Calculated properties

PET-MAD-S 1.6 (machine-learned potential) run on Ba2Ag4Sn3Bi (space group P-4m2), In_Sn center (4-fold site), 1 out of 12 finished: energy of substitution = -0.07 eV